Computed values

1. decomposition of SiCl4* to SiCl3* + Cl* over silicon-terminated tetragonal WSi2(112) with preadsorbed oxygen (2.4 atoms/nm²), A = 1.24 nm²: rev-vdW-DF2 (remark: this method missed its lab check on clean surfaces' barriers; the layer has a lower arrangement that the search missed; counts from the reactant's rearranged layer; the top may be too high, as its layer is in a higher form than the reactant's) ETS − E(gas-phase reactant) 0.44 eV
2. gas-phase protolysis Pt(MeCp)(CH3)3 + CH3C(O)OH → Pt(CH3C(O)O)(MeCp)(CH3)2 + CH4: ωB97X-D3(BJ) S(TS) − S(separated reactants) at 298 K and 1 bar on the singlet spin surface -184.8 J/(mol K), ΔZPVE from the separated reactants to the singlet TS -9.3 kJ/mol
3. aqueous In-P scission with OH⁻ as the etching species (In(OH)2(H2O)-PH2 cluster for InP), hydrolysis in 1 M etchant with 4 extra explicit solvent waters: r²SCAN-D4/SMD//B3LYP-D4 (remark: this method missed its lab check; includes the metal's uptake of water; the metal may hold too few waters) ΔG of the reactant complex vs. separated reactants (25 °C) -46.0 kJ/mol, first transition-state Gibbs energy relative to separated reactants for In–P bond breaking at 25 °C 51.8 kJ/mol, Gibbs energy of the intermediate with respect to the separated reactants at 25 °C, broken-bond species with no new non-water group on the metal 41.8 kJ/mol, relative Gibbs energy of TS2 (hydrogen transfer, 25 °C, separated reactants as zero) 40.5 kJ/mol, G(product complex) − G(separated reactants) at 25 °C -9.1 kJ/mol
4. GaP (space group #216), Si on Ga's site at the Ga core of the perfect 60° dislocation, Burgers vector 1/2⟨110⟩, line along ⟨110⟩, glide plane (111), core structure: glide set, with a 5/7 ring and a single period, one defect per 15.4 Å of line: DFT-r2SCAN (remark: this method missed its lab check in Si; includes the potential of a charged line, which depends on the cell) defect–dislocation binding energy at midgap EF, q = -1 at the core and q = +1 in the bulk, positive for attraction 0.86 eV, Eb to the dislocation (q = +1, Eb > 0 attractive) 0.40 eV